crystal, symmetry, system, functional, remark, result
Na3PO4, "Pmn21, no. 31", compare: structure, GGA-PBEsol, -, Eg (PBEsol) 3.97 eV
LaTeCl, P4/nmm, -, r2SCAN+rVV10, -, direction-averaged CLTE at 300 K (full QHA with r2SCAN) 14.8 ppm/K; percentage of the positive CTE contribution offset by negative-Grüneisen modes at 300 K (r2SCAN) 0.0 %; isentropic pressure derivative of temperature (∂T/∂p)_S at 300 K (vdW-corrected r2SCAN) 8.7 K/GPa
InTeCl, P21/c, -, r2SCAN+rVV10, -, electron effective mass for density of states calculations 2.59 m₀; smallest principal value of the conduction-band effective mass tensor 0.84 m₀; largest principal value of the conduction-band effective mass tensor 3.24 m₀; energy separation to the next conduction band at the CBM 0.13 eV; hole density-of-states effective mass 1.98 m₀; minimum eigenvalue of the hole effective-mass tensor 0.53 m₀
Th2AsO5F, P-1, -, r2SCAN+rVV10, -, static relative permittivity 12.8
K3AuS3, Immm, -, r2SCAN+rVV10, -, crystallographic density Dx 3.67 g cm⁻³; atomization energy per atom 3.21 eV atom⁻¹
anti-K2NiF4-type Ba4As2O, -, -, r²SCAN, -, hole effective mass in the heaviest direction 2.09 m₀; energy separation between the highest and second-highest valence bands at the VBM k-point 0.00 eV; smallest vertical gap to the next band up among states near the conduction band edge 0.50 eV; smallest energy separation to the next band among states near the valence band maximum 0.00 eV; energy separation between the CBM and the opposite-spin conduction band edge 0.00 eV; magnitude of the exchange splitting of the valence band edge 0.00 eV
LiMnSb, P63mc, -, r2SCAN+rVV10, -, crystallographic density Dx 4.81 g cm⁻³; energy above the lowest-energy combination of other phases 73 meV per atom; atomization energy per atom 3.02 eV atom⁻¹
RbZn2AsTe, "I4mm, no. 107", -, DD-r2SCANH with spin-orbit coupling, -, theoretical bandgap energy 1.70 eV
Pd2OCl2, "I41/amd, no. 141", -, r²SCAN, -, crystallographic density Dx 4.97 g cm⁻³; energy above the lowest-energy combination of other phases 26 meV per atom; atomization energy per atom 3.32 eV atom⁻¹
sanmartinite (ZnWO4), -, -, the Bethe-Salpeter equation (on r2SCAN's bands), -, BSE binding energy of the lowest singlet exciton 0.498 eV; energy of the first bright exciton relative to the lowest singlet exciton 0.000 meV; total oscillator strength of the first bright excitonic transition 0.51 per nm³; lowest bright exciton oscillator strength for optimally polarised light 1.5 per nm³; energy of the lowest singlet exciton relative to the lowest triplet 177.7 meV
RbF·H2O, Pnma, -, "at 0 K, the Pockels tensor", -, maximum clamped Pockels coefficient r^S 0.00 pm/V; maximum clamped n³r/ε (ε along the applied field) 0.00 pm/V; n³r^S in the optimum orientation 0.0 pm/V
CsWF7, "Pa-3, no. 205", -, r²SCAN, without LO-TO splitting, highest-frequency Γ mode without LO–TO splitting 698 cm-1
LaWN3, "R3c, no. 161", temperature: 300, "Boltzmann equation in PET-MAD, on a structure that the potential relaxed and DFT didn't", -, "ratio of coherences' conductivity κC to total lattice thermal conductivity at 300 K (Boltzmann equation, machine-learned force field) 5 %; τ_4ph⁻¹/τ_tot⁻¹ for heat-carrying phonons at T = 300 K (machine-learned potential, Boltzmann equation) 5 %; phonon mean free path at which the normalized cumulative κL reaches 0.5 (BTE with an MLFF, T = 300 K) 36.5 nm"
K2PdBr2F2, Cm, -, r²SCAN, -, average volume per atom 24.9 Å³ per atom
Mg2Zr2S5, P-3m1, -, GGA-PBE, -, crystallographic density Dx 3.54 g cm⁻³; energy above the lowest-energy combination of other phases 119 meV per atom; atomization energy per atom 4.85 eV atom⁻¹; density of states at the Fermi level 0.53 per eV per atom
Sc3Be2Si2As, R-3m, -, r2SCAN+rVV10, -, average volume per atom 16.2 Å³ per atom